DFT results

Calculations on the (111) surface of MgF2 (Pbcn) with DFT (r2SCAN) yield a specific surface energy of 0.83 J/m².

With DFT (r2SCAN), we obtain for LiSc<sub>4</sub>Ru<sub>3</sub> (001) (#123) a specific surface energy of 0.56 J/m².

With optB86b-vdW, we obtain for BiI<sub>3</sub> (001) (#63) a specific surface energy of 0.14 J/m².

With r2SCAN+rVV10, we obtain for Na<sub>3</sub>TaBr<sub>2</sub>F<sub>6</sub> (001) (#2) (same orientation, cut at a different position) (remark: perhaps lowered by a distortion) a specific surface energy of 0.20 J/m².

With DFT (r2SCAN), we obtain for Li<sub>2</sub>Mo<sub>5</sub>Ni<sub>12</sub> (010) (#71) (NM calculation) a specific surface energy of 0.65 J/m².

Calculations on the (01-12) surface of CaNb2CN2 (P-3m1) with DFT-PBE yield a specific surface energy of 1.03 J/m².

With DFT (r2SCAN), we obtain for LiGaSi<sub>2</sub>N<sub>4</sub> (102) (#121) a specific surface energy of 2.22 J/m².

With DFT (r2SCAN), we obtain for AcPt<sub>2</sub>Sn<sub>2</sub> (101) (#139) a specific surface energy of 1.02 J/m².

Calculations on WC-type ZrS (11-20) with DFT (r2SCAN) yield a specific surface energy of 1.88 J/m².

Calculations on RhOF (011) (#31) with DFT (r2SCAN) (remark: may be polar) yield a specific surface energy of 1.08 J/m².

With DFT-PBE, we obtain for LaYCoRu<sub>3</sub> (0001) (#164) (NM calculation) a specific surface energy of 1.04 J/m².

With DFT-PBE, we obtain for YAc<sub>3</sub> (100) (#221) a specific surface energy of 0.71 J/m².

Calculations on Yb<sub>2</sub>Pd<sub>2</sub>Cd (201) (#127) with DFT (r2SCAN) yield a specific surface energy of 0.93 J/m².

With DFT-PBE, we obtain for ZrHg<sub>3</sub> (111) (#221) a specific surface energy of 0.74 J/m².

With DFT (r2SCAN), we obtain for AcNiGe<sub>2</sub> (101) (#141) (NM calculation) a specific surface energy of 1.08 J/m².

Calculations on Zr<sub>2</sub>PdH<sub>2</sub> (101) (#139) with DFT-PBE yield a specific surface energy of 1.60 J/m².

Calculations on Ni<sub>3</sub>P (111) (#221) (NM calculation) with DFT-PBE (remark: perhaps lowered by a distortion) yield a specific surface energy of 1.26 J/m².

With r2SCAN+rVV10, we obtain for HfWAs<sub>4</sub> (20-1) (#8) a specific surface energy of 1.24 J/m².

Calculations on Ba<sub>2</sub>Ru (111) (#225) with DFT-PBE yield a specific surface energy of 0.29 J/m².

Calculations on Ba<sub>2</sub>P (0001) (#164) with r2SCAN+rVV10 yield a specific surface energy of 0.27 J/m².

Calculations on La<sub>2</sub>Ru<sub>2</sub>Ge (112) (#71) with DFT (r2SCAN) yield a specific surface energy of 0.76 J/m².

With r2SCAN+rVV10, we obtain for NiAs-type ScTe (10-10) a specific surface energy of 0.81 J/m².

With r2SCAN+rVV10, we obtain for LaPdBi (210) (#216) a specific surface energy of 1.15 J/m².

With DFT-PBE, we obtain for the (11-21) surface of CeRh3B2 (P6/mmm) a specific surface energy of 1.75 J/m².

Calculations on C15 Laves phase BaPd<sub>2</sub> (331) (#227) with r2SCAN+rVV10 yield a specific surface energy of 1.17 J/m².

With DFT-PBE, we obtain for ScZr<sub>3</sub> (112) (#139) a specific surface energy of 1.40 J/m².

Calculations on the (111) surface of YbPd2Pb (Fm-3m) with r2SCAN+rVV10 yield a specific surface energy of 1.41 J/m².

Calculations on Pt<sub>2</sub>ZrAl (0001) (#194) with DFT (r2SCAN) yield a specific surface energy of 2.02 J/m².

Calculations on ThOs (211) (#221) with DFT-PBE yield a specific surface energy of 1.01 J/m².

Calculations on Na<sub>2</sub>ThP<sub>2</sub> (0001) (#164) with r2SCAN+rVV10 yield a specific surface energy of 0.32 J/m².

With r2SCAN+rVV10, we obtain for half-Heusler LiGaSi (331) (remark: may be polar) a specific surface energy of 0.97 J/m².

With DFT (r2SCAN), we obtain for ThNiSb (110) (#216) (NM calculation) a specific surface energy of 1.03 J/m².